Relaxed structures from a DFT study of an As vacancy near the interface of Al2O3 on As-terminated GaAs(001)

They can include metastable forms and reference structures, such as a clean host or a free molecule. Learned potentials proposed many of the starting structures, and made any amorphous part.

A periodic cell (Al56As55Ga48H4O78, charge -4, net moment 1 μB), relaxed in r2SCAN:
241
Lattice="11.3358 0 0 0 11.3358 0 -0.0883 -0.3394 31.3893" pbc="T T T"
As 9.662 3.439 0.055
As 3.673 3.553 0.257
As 1.128 6.54 0.26
As 7.505 7.202 0.301
As 1.111 0.497 0.412
H 0.069 5.476 0.492
As 10.25 10.027 0.483
As 4.915 10.119 0.719
As 6.597 0.577 0.909
Ga 8.579 5.225 1.404
Ga 11.259 2.46 1.571
Ga 5.416 2.665 1.74
Ga 2.719 5.279 1.691
Ga 11.315 8.12 1.734
Ga 5.924 8.143 1.872
Ga 2.869 11.048 1.877
Ga 8.597 10.89 2.043
As 7.11 3.926 3.022
As 1.351 3.83 3.149
As 4.259 6.722 3.062
As 9.875 6.657 3.099
As 1.482 9.479 3.184
As 9.977 1.126 3.257
As 4.214 1.155 3.313
As 7.172 9.505 3.45
Ga 5.686 5.3 4.501
Ga 8.475 2.523 4.581
Ga 11.306 5.279 4.555
Ga 2.874 8.071 4.605
Ga 0.054 10.946 4.597
Ga 2.76 2.524 4.683
Ga 8.593 8.013 4.709
Ga 5.667 11.007 4.694
As 4.278 3.92 6.008
As 9.899 3.899 6.034
As 7.08 6.643 6.042
As 1.435 6.661 6.005
As 4.249 9.53 6.042
As 9.997 9.518 6.041
As 1.42 1.022 6.068
As 7.118 1.083 6.051
Ga 5.695 8.114 7.445
Ga 8.547 10.947 7.446
Ga -0.014 2.45 7.451
Ga 5.678 2.491 7.458
Ga 2.864 5.296 7.468
Ga 8.498 5.269 7.505
Ga 0.06 8.1 7.461
Ga 2.851 10.95 7.496
As 4.291 1.049 8.876
As 9.941 1.024 8.884
As 1.438 3.852 8.853
As 7.09 3.854 8.921
As 4.287 6.715 8.878
As 9.943 6.712 8.869
As 1.449 9.509 8.899
As 7.126 9.519 8.851
Ga 8.52 2.419 10.338
Ga 2.863 2.46 10.314
Ga 0.027 5.277 10.285
Ga 5.694 5.31 10.341
Ga 2.886 8.116 10.335
Ga 8.524 8.108 10.326
Ga 0.012 10.918 10.318
Ga 5.734 10.959 10.291
As 1.452 1 11.691
As 4.271 3.892 11.731
As 9.914 3.899 11.695
As 1.482 6.649 11.697
As 4.312 9.564 11.706
As 7.158 0.965 11.757
As 7.129 6.698 11.764
As 9.92 9.525 11.753
Ga -0.024 2.419 13.04
Ga 5.779 2.499 13.092
Ga 0.023 8.032 13.077
Ga 5.708 8.159 13.169
Ga 2.907 10.971 13.166
Ga 2.885 5.295 13.252
Ga 8.524 5.257 13.264
Ga 8.536 10.893 13.321
As 4.339 1.144 14.501
As 1.398 3.728 14.494
As 1.447 9.456 14.455
As 10.019 1.074 14.585
As 7.049 3.853 14.633
As 4.417 6.702 14.616
As 10.012 6.71 14.595
As 7.13 9.392 14.735
Ga 11.234 5.024 15.95
Ga 2.89 8.112 15.914
Ga 0.195 10.949 15.926
Ga 5.714 11.037 15.928
Ga 2.916 2.513 16.037
Ga 8.542 2.477 16.048
Ga 8.65 7.951 16.337
Ga 5.98 5.538 16.37
As 1.956 6.017 17.047
As 9.669 10.084 17.103
As 3.744 10.13 17.201
As 1.94 0.589 17.384
As 3.783 4.366 17.439
As 7.085 0.991 17.518
As 9.727 3.967 17.564
H 5.983 2.064 17.703
Al 8.358 6.064 18.011
H 1.446 6.3 18.461
Al 10.028 9.848 19.386
O 9.517 6.213 19.633
Al 4.201 10.299 19.581
O 5.262 0.38 20.046
O 10.948 8.338 19.97
Al 7.025 6.291 20.076
O 8.376 10.145 20.086
Al 7.228 0.175 20.183
O 2.506 10.446 20.187
O 2.639 2.052 20.285
O 2.318 7.563 20.257
Al 1.401 0.635 20.364
O 4.964 8.984 20.393
Al 1.226 9.119 20.394
O 0.002 10.695 20.422
O 8.161 1.722 20.506
O 0.174 2.021 20.532
O 5.381 3.249 20.464
Al 4.352 1.81 20.57
O 0.272 4.731 20.552
O 5.198 6.177 20.566
Al 1.506 6.001 20.72
Al 4.095 7.56 20.715
O 2.756 4.724 20.799
O 7.784 4.73 20.804
Al 9.737 4.864 20.799
Al 7.123 3.148 20.916
Al 1.426 3.349 20.875
Al 9.62 7.485 20.943
O 7.783 7.652 20.979
Al 9.905 1.728 21.224
Al 4.484 4.679 21.161
Al 7.817 9.257 21.777
O 9.612 3.32 22.005
O 9.852 6.11 22.141
O 9.591 9.003 22.129
O 7.17 10.971 22.058
O 1.065 9.123 22.167
O 1.642 0.662 22.278
O 4.312 1.626 22.348
Al 10.92 10.216 22.329
O 10.082 0.492 22.471
O 1.309 6.425 22.472
O 3.778 7.638 22.477
O 6.917 2.803 22.665
O 1.386 3.486 22.846
O 4.738 4.448 22.871
Al 3.254 0.369 23.011
Al 2.086 7.959 22.972
O 6.652 8.629 23.186
Al 4.9 8.833 23.194
O 3.882 10.174 23.164
Al 8.512 3.084 23.383
Al 5.346 2.538 23.467
Al 1.262 1.858 23.553
Al 1.262 5.107 23.636
Al 7.468 0.255 23.695
Al 9.52 5.963 23.826
O 8.582 1.586 24.244
O 11.167 10.398 24.156
O 8.468 4.545 24.328
O 5.946 0.884 24.366
O 8.724 7.4 24.421
Al 9.991 0.45 24.507
O 2.658 1.171 24.491
O 8.616 10.458 24.545
O 11.233 1.853 24.615
Al 4.542 5.038 24.571
O 11.067 5.39 24.619
O 2.702 5.581 24.581
O 1.993 8.46 24.665
Al 6.678 7.696 24.777
O 4.896 8.256 24.905
O 4.9 3.303 24.964
O 6.243 5.946 24.984
Al 9.072 8.913 25.281
Al 0.729 9.54 25.345
Al 3.455 9 25.735
Al 7.479 4.928 25.796
Al 5.561 0.34 26.001
O 4.183 10.592 26.025
Al 2.792 0.563 26.179
O 7.532 8.528 26.221
O 10.68 8.782 26.256
Al -0.072 2.007 26.391
Al 10.792 5.129 26.42
Al 2.683 6.045 26.352
O 1.816 10.394 26.358
O 10.253 0.544 26.522
O 4.11 5.055 26.475
O 8.977 5.636 26.602
Al 4.7 3.401 26.722
O 4.433 1.528 26.829
O 1.657 1.912 26.807
O 6.944 0.05 26.931
O 6.543 3.86 26.926
O 3.132 7.697 26.934
O 10.584 3.497 26.971
O 1.082 5.64 26.956
Al 7.676 8.408 27.943
Al 11.082 8.726 28.081
Al 10.293 0.325 28.293
O 3.736 3.174 28.408
Al 8.818 5.672 28.383
O 7.396 6.745 28.468
Al 6.914 0.156 28.642
Al 1.684 2.372 28.554
O 9.362 8.626 28.576
Al 4.419 1.416 28.723
O 11.166 1.79 28.738
Al 6.797 3.591 28.695
O 10.516 5.532 28.733
O 1.008 7.653 28.66
Al 2.939 7.732 28.727
O 0.178 10.367 28.681
O 8.46 4.036 28.875
Al 1.01 5.766 28.898
O 5.124 -0.203 29.024
O 2.646 0.9 28.99
O 6.22 1.955 28.96
O 2.88 5.919 29.043
O 8.751 -0.004 29.11
Al 10.52 3.565 29.087
O 1.048 3.914 29.135
O 7.026 9.511 29.184
O 5.635 4.868 29.333
O 4.821 7.783 29.263
O 2.948 9.445 29.358
Al 3.882 4.516 29.608
Al 1.758 10.771 29.564
Al 6.081 6.563 29.721
Al 4.785 9.543 29.709
Al 8.713 9.691 29.969
H 6.911 0.405 30.846

A periodic cell (Al56As55Ga48H4O78, charge -3), relaxed in r2SCAN:
241
Lattice="11.3358 0 0 0 11.3358 0 -0.0883 -0.3394 31.3893" pbc="T T T"
As 9.635 3.407 0.049
As 1.678 1.115 0.19
As 3.793 3.704 0.343
As 1.076 6.536 0.253
As 7.495 7.194 0.313
H 0.039 5.466 0.542
As 10.281 10.15 0.465
As 4.917 10.147 0.731
As 6.6 0.605 0.905
Ga 8.582 5.23 1.392
Ga 11.283 2.382 1.494
Ga 11.227 8.204 1.641
Ga 2.709 5.361 1.712
Ga 5.468 2.699 1.782
Ga 2.875 11.168 1.804
Ga 5.92 8.175 1.87
Ga 8.592 10.888 2.008
As 1.312 3.869 3.108
As 7.122 3.994 3.051
As 9.864 6.708 3.075
As 4.234 6.807 3.075
As 1.442 9.582 3.083
As 9.949 1.158 3.226
As 4.215 1.206 3.319
As 7.149 9.551 3.447
Ga 11.299 5.34 4.511
Ga 5.662 5.377 4.49
Ga 2.834 8.201 4.544
Ga 0.032 11.003 4.548
Ga 2.732 2.594 4.638
Ga 8.491 2.583 4.561
Ga 8.576 8.062 4.679
Ga 5.657 11.07 4.677
As 1.382 1.096 6.036
As 7.102 1.16 6.029
As 4.24 3.996 5.982
As 9.887 3.98 6.018
As 7.046 6.73 6.041
As 1.407 6.76 5.956
As 4.21 9.621 6.024
As 9.965 9.583 6.012
Ga 11.289 2.525 7.416
Ga 5.644 2.573 7.407
Ga 2.823 5.389 7.411
Ga 0.021 8.168 7.414
Ga 5.643 8.207 7.42
Ga 8.515 11.019 7.401
Ga 8.468 5.345 7.466
Ga 2.807 11.037 7.457
As 4.236 1.156 8.835
As 1.395 3.948 8.819
As 9.906 6.787 8.848
As 7.072 9.628 8.832
As 9.892 1.103 8.854
As 7.044 3.944 8.884
As 4.222 6.808 8.855
As 1.386 9.596 8.86
Ga 5.67 11.088 10.242
Ga 8.464 2.506 10.277
Ga 2.802 2.551 10.266
Ga -0.026 5.345 10.254
Ga 5.642 5.405 10.277
Ga 2.795 8.203 10.287
Ga 8.478 8.201 10.26
Ga 11.293 11.003 10.271
As 4.205 9.7 11.622
As 1.381 1.097 11.659
As 7.074 1.12 11.739
As 9.876 3.936 11.668
As 4.204 4.003 11.681
As 1.373 6.755 11.694
As 7.083 6.79 11.701
As 9.848 9.623 11.712
Ga 5.647 8.32 12.987
Ga 11.251 2.463 13.061
Ga 5.664 2.636 13.08
Ga 11.231 8.137 13.082
Ga 2.811 11.075 13.123
Ga 8.496 5.332 13.155
Ga 2.779 5.36 13.168
Ga 8.475 11.03 13.223
As 4.287 6.913 14.408
As 1.341 9.566 14.429
As 4.235 1.264 14.475
As 1.329 3.825 14.489
As 9.931 1.109 14.611
As 7.04 3.967 14.606
As 9.864 6.769 14.59
As 6.982 9.593 14.569
Ga 2.818 8.247 15.841
Ga 5.63 -0.151 15.877
Ga 11.164 5.143 15.913
Ga 5.865 5.772 15.928
Ga 2.86 2.62 16.034
Ga 8.034 7.804 16.026
Ga 0.001 10.879 15.994
Ga 8.472 2.521 16.053
As 1.948 6.163 16.953
As 9.425 9.852 17.101
As 3.687 10.235 17.144
As 3.88 4.59 17.35
As 1.84 0.621 17.411
As 7.032 1.042 17.519
As 9.817 3.901 17.514
H 5.942 2.126 17.732
H 1.534 6.491 18.367
Al 8.363 5.454 18.792
Al 10.029 9.78 19.386
Al 4.268 10.182 19.494
O 9.69 6.124 19.765
Al 6.561 7.089 19.786
O 10.914 8.296 20.012
O 5.091 8.648 19.96
O 5.326 0.225 20.114
O 8.432 10.101 20.165
O 2.598 10.267 20.189
Al 7.276 0.077 20.326
O 2.728 1.948 20.293
O 8.152 4.332 20.293
O 2.254 7.446 20.272
Al 1.48 0.537 20.398
Al 1.205 9.042 20.412
O 0.073 10.62 20.397
O 5.463 3.175 20.456
O 5.126 6.177 20.539
O 8.246 1.568 20.575
Al 4.437 1.717 20.609
O 0.252 1.933 20.599
O 0.349 4.607 20.639
Al 3.987 7.513 20.71
O 2.825 4.621 20.835
Al 1.554 5.874 20.824
Al 7.226 3.019 20.862
Al 9.877 4.738 20.939
O 7.761 7.716 20.939
Al 1.52 3.228 20.972
Al 9.614 7.411 21.011
Al 4.57 4.623 21.163
Al 9.984 1.631 21.294
Al 7.887 9.217 21.928
O 9.706 3.226 22.096
O 9.789 6.02 22.229
O 9.631 8.892 22.217
O 1.083 9.038 22.189
O 7.208 10.897 22.153
O 1.746 0.597 22.31
O 4.38 1.639 22.38
Al 10.955 10.116 22.405
O 10.142 0.379 22.506
O 1.343 6.332 22.545
O 3.781 7.696 22.453
O 7.003 2.842 22.635
O 1.465 3.405 22.927
O 4.832 4.463 22.877
Al 2.086 7.887 23.032
O 4.118 10.211 23.003
Al 3.365 0.35 23.073
O 6.675 8.535 23.237
Al 4.929 8.785 23.308
Al 8.576 3.016 23.442
Al 5.433 2.553 23.473
Al 1.324 1.76 23.631
Al 1.304 5.025 23.747
Al 7.507 0.188 23.791
Al 9.544 5.897 23.943
O 11.22 10.322 24.208
O 8.628 1.506 24.27
O 5.996 0.89 24.383
O 8.489 4.472 24.379
O 8.74 7.353 24.476
Al 10.042 0.372 24.583
O 2.709 1.063 24.559
O 11.262 1.781 24.647
Al 4.59 5.014 24.607
O 2.764 5.561 24.624
O 8.658 10.372 24.584
O 11.101 5.339 24.696
O 2.045 8.441 24.692
Al 6.712 7.636 24.854
O 4.931 3.281 24.963
O 6.272 5.897 25.027
O 4.9 8.208 24.974
Al 9.099 8.842 25.369
Al 0.76 9.476 25.419
Al 7.5 4.863 25.843
Al 3.453 8.981 25.847
Al 5.591 0.323 26.013
O 4.226 10.564 26.028
Al 2.813 0.525 26.312
O 7.545 8.481 26.279
O 10.71 8.708 26.307
Al -0.062 1.962 26.446
Al 2.739 5.985 26.428
O 1.887 10.296 26.418
O 10.29 0.458 26.526
O 4.165 5.001 26.516
Al 10.815 5.1 26.545
O 8.972 5.612 26.613
Al 4.743 3.35 26.738
O 4.489 1.513 26.829
O 1.679 1.944 26.777
O 6.981 0.006 26.921
O 6.575 3.774 26.936
O 10.548 3.443 26.982
O 1.143 5.561 26.985
O 3.159 7.644 26.987
Al 7.68 8.348 28.005
Al 11.093 8.646 28.151
Al 10.314 0.241 28.311
Al 8.821 5.639 28.399
O 3.724 3.093 28.468
O 7.39 6.686 28.494
Al 6.946 0.091 28.641
Al 1.744 2.321 28.561
O 10.545 5.503 28.633
O 9.369 8.55 28.618
O 2.688 0.737 28.712
Al 4.455 1.343 28.709
O 11.192 1.721 28.682
Al 6.831 3.525 28.715
O 1.036 7.586 28.692
O 0.195 10.293 28.699
Al 2.959 7.676 28.784
O 8.487 3.998 28.872
Al 1.039 5.702 28.946
O 5.155 -0.269 29.006
O 6.244 1.893 28.962
O 8.763 -0.067 29.101
Al 10.524 3.482 29.08
O 1.04 3.847 29.144
O 2.906 5.855 29.054
O 7.039 9.465 29.223
O 5.665 4.801 29.307
O 4.836 7.728 29.297
O 2.97 9.384 29.391
Al 3.922 4.474 29.633
Al 1.78 10.719 29.573
Al 4.805 9.495 29.737
Al 6.079 6.493 29.76
Al 8.724 9.638 30.022
H 6.891 0.446 30.84

A periodic cell (Al56As55Ga48H4O78, charge -3), relaxed in r2SCAN:
241
Lattice="11.3358 0 0 0 11.3358 0 -0.0883 -0.3394 31.3893" pbc="T T T"
As 9.594 3.467 0.208
As 3.655 3.576 0.27
As 1.181 6.598 0.301
As 7.537 7.334 0.316
As 0.896 0.429 0.392
H 0.113 5.54 0.52
As 10.317 10.043 0.543
As 4.868 10.174 0.72
As 6.581 0.616 0.912
Ga 8.571 5.34 1.486
Ga 11.21 2.53 1.712
Ga 2.74 5.312 1.724
Ga 5.396 2.71 1.763
Ga 0.055 8.108 1.84
Ga 5.905 8.211 1.891
Ga 2.781 11.05 1.894
Ga 8.593 10.964 2.083
As 7.083 3.993 3.049
As 4.267 6.769 3.088
As 1.361 3.887 3.194
As 9.871 6.72 3.163
As 4.155 1.192 3.298
As 9.957 1.163 3.336
As 1.468 9.519 3.273
As 7.163 9.566 3.462
Ga 8.443 2.593 4.628
Ga 11.304 5.324 4.612
Ga 5.676 5.356 4.554
Ga 2.753 2.567 4.725
Ga 2.892 8.105 4.661
Ga 0.034 10.989 4.687
Ga 5.636 11.065 4.698
Ga 8.568 8.082 4.755
As 4.261 3.974 6.038
As 1.428 6.71 6.044
As 1.411 1.08 6.114
As 7.082 1.139 6.068
As 9.893 3.947 6.071
As 7.068 6.709 6.083
As 4.25 9.588 6.072
As 9.966 9.565 6.096
Ga -0.019 2.506 7.51
Ga 5.66 2.55 7.492
Ga 2.853 5.347 7.516
Ga 8.498 5.333 7.536
Ga 0.04 8.144 7.506
Ga 5.68 8.177 7.502
Ga 2.847 11.006 7.535
Ga 8.514 11.008 7.489
As 4.277 1.112 8.906
As 9.916 1.081 8.914
As 1.439 3.906 8.904
As 7.074 3.931 8.925
As 4.266 6.775 8.919
As 9.941 6.751 8.917
As 1.433 9.562 8.911
As 7.104 9.587 8.905
Ga 8.5 2.511 10.343
Ga 0.033 5.326 10.349
Ga 0.006 10.97 10.337
Ga 5.706 11.035 10.344
Ga 2.876 2.521 10.379
Ga 5.688 5.37 10.377
Ga 8.495 8.14 10.366
Ga 2.85 8.181 10.371
As 1.442 1.051 11.712
As 9.896 3.953 11.722
As 4.268 9.63 11.727
As 9.92 9.553 11.747
As 7.112 1.112 11.764
As 4.298 3.958 11.786
As 1.489 6.7 11.761
As 7.095 6.748 11.819
Ga -0.03 2.474 13.057
Ga 0.001 8.073 13.132
Ga 5.816 2.638 13.241
Ga 5.563 8.152 13.205
Ga 2.89 11.04 13.213
Ga 8.525 11.006 13.186
Ga 8.469 5.253 13.314
Ga 2.948 5.382 13.324
As 10.011 1.063 14.532
As 1.408 3.807 14.466
As 1.443 9.48 14.489
As 7.03 9.605 14.525
As 4.283 1.262 14.556
As 9.956 6.731 14.629
As 7.038 4.003 14.843
As 4.49 6.655 14.81
Ga 11.248 5.044 15.948
Ga 2.886 8.111 15.949
Ga 0.137 10.938 15.922
Ga 5.674 11.131 15.92
Ga 8.582 2.468 16.002
Ga 8.451 8.2 15.975
Ga 2.813 2.595 16.126
As 9.568 10.092 17.071
As 1.888 6.016 17.159
As 3.72 10.165 17.156
As 1.848 0.601 17.418
As 3.744 4.481 17.387
As 7.102 1.006 17.536
As 10.215 3.482 17.498
Ga 7.198 6.797 17.461
H 6.008 2.082 17.762
Al 8.679 5.106 18.493
H 1.211 6.164 18.594
Al 10.035 9.813 19.329
Al 4.237 10.249 19.486
O 9.701 6.081 19.612
Al 6.348 7.414 19.653
O 10.895 8.307 19.932
Al 7.266 0.12 20.146
O 5.289 0.296 20.057
O 8.204 4.273 20.126
O 5.052 8.784 20.143
O 8.431 10.129 20.093
O 2.71 1.993 20.237
O 2.257 7.551 20.205
O 2.572 10.324 20.169
Al 1.467 0.563 20.302
Al 1.194 9.078 20.347
O 5.458 3.244 20.4
O 0.044 10.633 20.366
Al 4.423 1.793 20.515
O 5.101 6.267 20.471
O 8.236 1.581 20.563
O 0.242 1.941 20.583
O 0.318 4.603 20.584
Al 1.501 5.928 20.561
O 2.799 4.69 20.747
Al 3.937 7.56 20.719
Al 7.219 3.046 20.776
Al 9.863 4.731 20.844
Al 9.549 7.393 20.826
O 7.717 7.736 20.757
Al 1.515 3.271 20.855
Al 4.547 4.698 21.062
Al 9.964 1.647 21.247
Al 7.856 9.235 21.783
O 9.701 3.25 22.056
O 9.69 6.038 22.09
O 9.578 8.867 22.117
O 1.054 9.061 22.132
O 7.163 10.899 22.057
O 1.77 0.591 22.228
O 4.392 1.681 22.302
Al 10.902 10.083 22.3
O 10.112 0.363 22.448
O 1.31 6.366 22.363
O 3.749 7.693 22.459
O 6.988 2.933 22.568
O 1.477 3.429 22.823
O 4.788 4.503 22.807
Al 2.039 7.886 22.95
Al 3.39 0.381 22.971
O 4.095 10.221 23.062
O 6.674 8.514 23.153
Al 4.932 8.787 23.239
Al 5.412 2.637 23.386
Al 8.554 3.065 23.378
Al 1.345 1.784 23.471
Al 1.308 5.066 23.543
Al 7.463 0.218 23.674
Al 9.517 5.95 23.796
O 11.122 10.247 24.14
O 8.608 1.535 24.17
O 5.984 0.935 24.332
O 8.509 4.517 24.348
Al 10.005 0.369 24.406
O 8.75 7.377 24.44
O 2.731 1.149 24.455
O -0.039 1.701 24.492
Al 4.576 5.06 24.535
O 11.106 5.413 24.508
O 2.712 5.596 24.524
O 8.6 10.415 24.522
O 2.017 8.424 24.632
Al 6.73 7.669 24.791
O 4.979 3.339 24.923
O 4.917 8.225 24.927
O 6.289 5.931 24.997
Al 9.115 8.899 25.282
Al 0.748 9.481 25.334
Al 3.458 9 25.747
Al 7.524 4.912 25.813
Al 5.588 0.369 25.961
O 4.229 10.588 25.973
Al 2.831 0.537 26.133
Al -0.041 1.956 26.235
O 7.578 8.513 26.242
Al 10.829 5.076 26.275
Al 2.672 6.043 26.306
O 10.709 8.75 26.276
O 1.881 10.334 26.31
O 4.1 5.053 26.427
O 10.283 0.519 26.486
O 9.048 5.613 26.62
Al 4.733 3.414 26.694
O 10.642 3.45 26.694
O 4.433 1.53 26.795
O 1.643 1.817 26.81
O 6.957 0.071 26.911
O 1.062 5.637 26.932
O 3.124 7.684 26.927
O 6.565 3.875 26.951
Al 7.726 8.396 27.965
Al 11.108 8.732 28.081
Al 10.291 0.372 28.255
O 3.832 3.192 28.384
Al 8.872 5.617 28.394
Al 1.573 2.325 28.543
O 7.46 6.727 28.49
Al 6.915 0.154 28.623
O 9.405 8.639 28.611
O 0.188 10.397 28.647
Al 4.419 1.431 28.701
Al 6.806 3.584 28.721
O 1.009 7.635 28.66
Al 2.939 7.714 28.722
O 11.096 1.849 28.797
O 8.484 3.993 28.913
O 10.53 5.465 28.897
Al 1.013 5.74 28.86
O 5.113 -0.211 28.989
O 6.232 1.94 28.965
O 2.88 5.904 29.033
O 8.77 0.028 29.102
O 2.623 0.934 29.056
O 1.068 3.895 29.174
O 7.081 9.53 29.192
O 4.835 7.792 29.265
O 2.933 9.441 29.346
Al 10.526 3.586 29.382
O 5.668 4.887 29.387
Al 3.902 4.511 29.599
Al 1.746 10.766 29.557
Al 6.122 6.588 29.728
Al 4.758 9.555 29.709
Al 8.77 9.742 29.952
H 6.874 0.446 30.844

A periodic cell (Al56As55Ga48H4O78, charge -3), relaxed in r2SCAN:
241
Lattice="11.3358 0 0 0 11.3358 0 -0.0883 -0.3394 31.3893" pbc="T T T"
As 9.632 3.473 0.042
As 3.642 3.547 0.252
As 1.12 6.541 0.256
As 7.532 7.29 0.309
As 0.878 0.391 0.367
H 0.05 5.484 0.474
As 10.31 10.018 0.537
As 4.848 10.13 0.735
As 6.553 0.574 0.921
Ga 8.565 5.263 1.395
Ga 11.161 2.494 1.609
Ga 5.366 2.665 1.744
Ga 2.691 5.265 1.688
Ga 0.021 8.063 1.798
Ga 5.891 8.156 1.873
Ga 2.747 11.002 1.877
Ga 8.567 10.921 2.075
As 7.065 3.946 2.994
As 4.228 6.72 3.044
As 1.306 3.831 3.143
As 9.835 6.66 3.107
As 1.434 9.463 3.239
As 4.115 1.147 3.272
As 9.931 1.143 3.287
As 7.138 9.515 3.447
Ga 5.641 5.296 4.491
Ga 8.4 2.547 4.577
Ga 11.26 5.272 4.557
Ga 2.856 8.047 4.617
Ga -0.005 10.945 4.628
Ga 2.702 2.521 4.677
Ga 8.544 8.014 4.711
Ga 5.595 11.014 4.661
As 7.043 1.09 6.021
As 4.221 3.918 5.986
As 9.84 3.902 6.021
As 7.028 6.64 6.024
As 1.386 6.653 5.993
As 4.208 9.529 6.028
As 9.936 9.513 6.043
As 1.369 1.024 6.065
Ga 11.255 2.446 7.435
Ga 5.611 2.489 7.441
Ga 5.645 8.105 7.43
Ga 8.474 10.951 7.424
Ga 2.804 5.282 7.455
Ga 8.44 5.271 7.492
Ga 0.009 8.09 7.452
Ga 2.797 10.941 7.482
As 1.366 3.843 8.829
As 4.226 6.707 8.847
As 7.068 9.514 8.824
As 4.229 1.041 8.851
As 9.871 1.025 8.853
As 7.021 3.857 8.889
As 9.889 6.703 8.851
As 1.392 9.502 8.876
Ga 2.78 2.439 10.282
Ga 8.447 2.424 10.299
Ga 5.621 5.301 10.313
Ga 11.291 5.257 10.272
Ga 2.826 8.1 10.305
Ga 8.475 8.11 10.301
Ga 5.665 10.94 10.259
Ga 11.283 10.917 10.283
As 1.382 0.984 11.667
As 7.091 0.958 11.696
As 4.181 3.877 11.681
As 9.834 3.882 11.673
As 1.415 6.638 11.66
As 7.065 6.694 11.714
As 4.242 9.55 11.671
As 9.867 9.53 11.719
Ga 5.661 2.441 13.011
Ga 11.229 2.394 13.017
Ga -0.032 8.032 13.042
Ga 5.673 8.167 13.115
Ga 2.834 10.942 13.144
Ga 2.777 5.252 13.207
Ga 8.442 5.263 13.227
Ga 8.479 10.917 13.267
As 1.401 9.426 14.445
As 4.256 1.111 14.477
As 1.287 3.714 14.472
As 6.957 3.771 14.518
As 4.304 6.718 14.511
As 9.93 6.733 14.53
As 9.964 1.047 14.577
As 7.059 9.451 14.654
Ga 11.093 5.038 15.902
Ga 2.838 8.091 15.932
Ga 0.131 10.886 15.935
Ga 5.662 11.046 15.928
Ga 2.794 2.442 15.991
Ga 8.488 2.476 16.02
Ga 5.602 5.276 16.067
Ga 8.507 7.997 16.214
As 1.856 6.005 16.991
As 9.633 9.998 17.13
As 3.753 10.079 17.26
As 1.9 0.521 17.394
As 3.662 4.296 17.379
Al 7.577 5.986 17.372
As 7.064 0.986 17.501
As 9.473 4.144 17.471
H 5.967 2.063 17.691
H 1.449 6.311 18.422
Al 10.095 9.815 19.417
Al 4.278 10.286 19.688
O 9.643 6.206 19.844
Al 7.79 6.273 19.822
O 11.046 8.344 20.018
O 5.338 0.379 20.075
O 8.469 10.191 20.123
Al 7.301 0.191 20.249
O 2.57 10.454 20.215
O 2.705 2.029 20.28
O 2.375 7.555 20.269
Al 1.458 0.634 20.38
Al 1.311 9.113 20.431
O 0.066 10.701 20.438
O 8.24 1.731 20.517
O 0.238 2.028 20.541
O 5.452 3.244 20.458
O 5.154 6.17 20.48
Al 4.419 1.816 20.587
O 0.363 4.721 20.605
Al 4.159 7.522 20.744
O 4.987 9.046 20.687
O 2.819 4.679 20.822
O 7.966 4.678 20.76
Al 1.606 5.986 20.781
Al 7.192 3.163 20.9
Al 1.512 3.338 20.905
Al 9.878 4.848 20.947
O 7.981 7.697 20.913
Al 4.572 4.71 21.14
Al 9.802 7.498 21.091
Al 9.975 1.73 21.249
Al 7.933 9.26 21.767
O 9.723 3.301 22.082
O 7.24 10.978 22.083
O 9.702 9.026 22.203
O 1.152 9.139 22.205
O 1.696 0.664 22.296
O 9.977 6.098 22.29
O 4.361 1.627 22.361
Al 11.022 10.25 22.364
O 10.154 0.506 22.499
O 1.374 6.438 22.52
O 3.822 7.609 22.517
O 6.982 2.814 22.657
O 1.45 3.49 22.881
O 4.805 4.426 22.868
Al 3.313 0.368 23.038
Al 2.163 7.976 23.025
Al 5.013 8.866 22.997
O 6.769 8.613 23.119
O 3.954 10.178 23.211
Al 5.396 2.577 23.446
Al 8.564 3.073 23.405
Al 1.311 1.862 23.569
Al 7.508 0.246 23.73
Al 1.312 5.108 23.674
Al 9.583 5.936 23.945
O 11.25 10.442 24.185
O 8.616 1.58 24.269
O 5.976 0.867 24.384
O 8.518 4.518 24.374
O 8.76 7.393 24.449
Al 10.041 0.468 24.512
O 2.698 1.175 24.513
O -0.06 1.886 24.626
Al 4.613 5.04 24.562
O 2.77 5.588 24.599
O 8.68 10.464 24.567
O 11.139 5.377 24.711
Al 6.773 7.688 24.713
O 2.084 8.544 24.715
O 5.037 8.268 24.803
O 4.97 3.302 24.972
O 6.295 5.938 24.983
Al 9.127 8.917 25.286
Al 0.806 9.614 25.396
Al 3.646 8.918 25.647
Al 7.506 4.914 25.813
Al 5.553 0.301 25.999
O 4.146 10.561 26.054
Al 2.789 0.585 26.204
O 7.585 8.539 26.223
O 10.738 8.787 26.25
Al -0.018 2.039 26.387
Al 2.755 6.025 26.36
O 10.274 0.604 26.536
O 4.173 5.041 26.499
Al 10.85 5.143 26.508
O 1.683 10.575 26.494
O 9.005 5.637 26.608
Al 4.747 3.384 26.723
O 4.448 1.509 26.848
O 1.705 1.996 26.834
O 6.929 0.008 26.947
O 3.237 7.687 26.909
O 10.621 3.501 27.041
O 6.579 3.857 26.961
O 1.17 5.623 26.994
Al 7.715 8.438 27.94
Al 11.124 8.726 28.052
Al 10.333 0.368 28.283
O 3.784 3.175 28.433
Al 8.844 5.696 28.378
O 7.431 6.776 28.477
Al 1.719 2.402 28.583
O 1.063 7.668 28.635
O 9.415 8.621 28.582
Al 6.939 0.156 28.652
Al 4.446 1.418 28.738
Al 6.828 3.601 28.725
O 10.562 5.566 28.677
Al 2.984 7.746 28.694
O 0.146 10.359 28.71
O 11.225 1.796 28.798
O 8.489 4.073 28.903
Al 1.065 5.783 28.9
O 6.253 1.956 28.981
O 5.147 -0.202 29.053
O 8.799 0.05 29.114
O 2.657 0.922 29.063
Al 10.558 3.571 29.067
O 2.931 5.944 29.079
O 1.079 3.942 29.178
O 7.125 9.545 29.216
O 4.858 7.823 29.265
O 2.948 9.456 29.345
O 5.676 4.892 29.389
Al 1.744 10.767 29.501
Al 3.92 4.526 29.615
Al 6.119 6.603 29.715
Al 4.751 9.567 29.731
Al 8.822 9.748 29.913
H 6.864 0.397 30.861
